DFT results

* lithium niobite (LiNbO<sub>2</sub>): HISS (remark: without LO-TO splitting) maximum zone-center phonon frequency (no LO-TO splitting) 758 cm⁻¹
* Tl4Cu3AgS4 (space group I-42m): SCAN+rVV10 electron effective mass m* 0.30 mₑ